Simulation summary

PET-MAD-S 1.6 (machine-learned potential) gives the neutral Mg vacancy (V_Mg) in MgAg₂Cu (I4̄m2) (36-atom cell, from the pure elements) a formation energy E_f of 1.58 eV. r2SCAN meta-GGA predicts that In₈BiAs₉ (R3m) (far pair) (remark: doubtful) has a total spin magnetic moment of the cell of 0.250 μB, a largest local magnetic moment (spin contribution) of 0.023 μB and a pair binding energy (negative = bound) of -0.042 eV. DD-r2SCANH gives MgCd2S2Se (Imm2) a computed largest eigenvalue gap in the neighborhood of the Fermi level of 3.030 eV and a computed E_gap (HOMO-LUMO) of 3.030 eV. DFT (PBEsol) predicts that Ag4Ta3NbO12 (Im-3m) has a ⟨ε_∞⟩ of 6.962, a directionally averaged long-wavelength refractive index of 2.639 and an extraordinary minus ordinary refractive index of 0.000. r2SCAN meta-GGA predicts that the TiCoPtGa(100) surface (I4̄m2) (5.8 Å film) has a γ_surf of 2.33 J m-2. EAM (force field) predicts that Ti₅CuNi₂ (I4/mmm) has a θ_D^el of 321.6 K. r2SCAN meta-GGA predicts that the (110) surface of CoCu3Al4 (P4/mmm) (4.1 Å film) has a γ_surf of 1.38 J m-2. r2SCAN meta-GGA predicts that Cs₂AcBiTe₄ (P2/m) has a calculated density of 5.684 g/cm³, a mean nearest-neighbor separation of 3.393 Å, a lattice parameter a of 8.270 Å, a lattice parameter b of 4.780 Å, a unit-cell parameter c of 9.377 Å and a cell angle beta (conventional cell) of 107.2 degrees. rMS-RPBEl gives neutral W on the Al site (W_Al) (next to 8 Al, 2 Nb and 2 Ta) in TaNbWAl₉ (Fmm2) (36-atom cell) a mean density of states in a window of roughly ±0.4 eV centred on E_F of 0.359 states/eV per atom. r2SCAN meta-GGA predicts that Hf₄InGaN₂ (P6̄m2) has a lattice parameter a of 3.217 Å and a unit-cell parameter c of 14.33 Å. HSE06 hybrid DFT predicts that a two-dimensional crystal of Hf₂Ti₂SnS₁₀ has a computed largest eigenvalue gap in the neighborhood of the Fermi level of 1.486 eV and a computed E_gap (HOMO-LUMO) of 1.486 eV. PET-OMat-S (machine-learned potential) gives MgZn4Se4Te (Imm2) a Hill-averaged shear modulus G_H of 23.07 GPa, an E_Hill of 59.98 GPa, a ν_VRH of 0.300, a polycrystalline longitudinal sound velocity of 4.118 km/s, a S-wave velocity of the polycrystalline material of 2.201 km/s and a θ_D^el of 248.9 K. r2SCAN meta-GGA gives Mg substituting for Ru in hcp Ru (P63/mmc) (1 in 36) a mean density of states in a window of roughly ±0.4 eV centred on E_F of 0.817 states/eV per atom. HISS+SOC predicts that the FrCuO(100) surface (Cmcm) (12.2 Å film) has an E_vac − E_CBM of 1.28 eV. N12 predicts that V3Cr5 (Cmmm) has a mean density of states in a window of roughly ±0.4 eV centred on E_F of 0.822 states/eV per atom. r2SCAN meta-GGA predicts that K₂Ge₂F₄ICl (Pm) has a volume per atom of 25.6 Å^3/atom.